Simulation summary

Formula; Space group; Case; Theory; DOS within ~0.2 eV of E_F [states/eV per atom]
VReSe4; Cm, No. 8; under 4 GPa; r2SCAN-L; 0.365